First-principles data

VReSe2S2, 2D form / LDA / enthalpy of mixing from the two-dimensional end members VReS4 and VReSe4 of the same structure type: -6.375 meV per atom
fluorite-type CoSi2 (Fm-3m), (110) surface, 9.4 Å film / revPBE / work function: 4.8 eV [experiment: CoSi2 (Fm-3m): work function = 4.4 eV]
InGaN2, (11-20) film, about 8 Å thick (on the ordered crystal's own axes) / PBEsol / ionization potential (IP): 5.4 eV
boron nitride (BN), 2D form / HSE06 / conduction band minimum below the vacuum level: 0.9 eV
ZrTiSi2, (100)-oriented slab, about 8 Å thick (on the ordered crystal's own axes) / MS2 / work function: 3.7 eV
BaSrCu4O4 (I-4m2, tetragonal) / PBE / calculated electronic band gap: 1.7 eV
PdNiBi2 (P-3m1, trigonal) / PBE / Debye temperature from elastic wave velocities: 194.6 K
dihafnium silicide (Hf2Si), (101)-oriented slab, about 10 Å thick / PBE / work function: 3.1 eV
molybdenum tetraboride (MoB4) (Immm, orthorhombic) / PET-OMat-S (machine-learned potential) (remark: without LO-TO splitting) / maximum zone-center phonon frequency (no LO-TO splitting): 824 cm⁻¹
CuAl2-type Zr2Ni, (101) face, 10.0 Å film / PBEsol / average DOS within approximately ±0.2 eV of the Fermi level: 1.148 states/eV per atom
hcp Cu (P63/mmc) / PW91 / average DOS within approximately ±0.2 eV of the Fermi level: 0.306 states/eV per atom / mean magnitude of the group velocity on the Fermi surface: 10.70 10⁵ m/s
YScGaN3 (P3m1, trigonal), Pb-for-Sc substitution (Pb_Sc), 1 in 4 / rev-vdW-DF2 (remark: doubtful: it includes the strain energy of another functional's geometry) / ΔE_sub: 6.9 eV
CdZn3SeSTe2 (Cm, monoclinic) / PBE / average nearest-neighbor distance around Se (CN = 4): 2.568 Å / average nearest-neighbor distance around S (CN = 4): 2.470 Å
MgRuSn4 (I4/mcm, tetragonal), neutral vacancy on the Ru sublattice (V_Ru), 24-atom cell, from the pure elements / PBEsol / defect formation energy: 2.2 eV
gallium monoarsenide (GaAs) / PBE+D3(BJ) / formation energy: -0.3 eV per atom [experiment: formation enthalpy = -17 kcal/mol, or -0.369 eV/atom (298 K)]
CsTlO (P-1, triclinic) / r2SCAN / theoretical density: 6.843 g/cm3 / avg. NN distance rNN: 2.542 Å / average nearest-neighbor distance around Cs (CN = 3): 2.991 Å
ZnCd3Te2Se2 (Fmm2, orthorhombic) / r2SCAN / harmonic mean of the directional hole effective masses: 0.230 m_0 / G_VRH: 16.95 GPa / aggregate Young's modulus Y (VRH): 45.48 GPa / highest Γ-point phonon frequency of the simulation cell: 186.3 cm⁻¹ / mixing energy relative to Cd2TeSe and Zn2TeSe in the P-4m2 structure: 4.206 meV per atom / isotropic Poisson ratio (VRH): 0.342
Pb2SSe (P4/mmm, tetragonal), (110) face, 6.0 Å film / PBE / ionization potential (IP): 4.3 eV
NiSi (Pmmn), (010) surface, 6.5 Å film / AM05 / DOS at EF: 0.344 states/eV per atom
hafnium(IV) oxide (HfO2) (Pbca, orthorhombic), (001) face, 10.1 Å film / PBEsol / conduction band minimum below the vacuum level: 4.0 eV [experiment: HfO2 (phase not stated): electron affinity = 2.5 eV]
SnGeSi2O8 (P1) / PBEsol / G_VRH: 21.01 GPa / aggregate Young's modulus Y (VRH): 39.57 GPa / highest Γ-point phonon frequency of the simulation cell: 1135 cm⁻¹ / isotropic Poisson ratio (VRH): -0.058 / vL (polycrystal): 3.441 km/s / polycrystalline transverse sound velocity: 2.499 km/s
LiNaAg2O2 (C2/c), Co substituting for Li, 1 in 4 / PBE / a: 11.35 Å / b lattice parameter: 6.045 Å / lattice parameter c: 5.836 Å / average distance from the impurity site to the 4 nearest atoms: 1.987 Å / lattice volume change on a per-atom basis: 1.265 %
2H-molybdenum(IV) telluride (P63/mmc, hexagonal), 2D form, 2 layers / PBEsol / electron effective mass m*: 0.54 m_0
Ga3P2N (Cmc21, orthorhombic) / PBEsol / mean atomic volume: 17 Å3/atom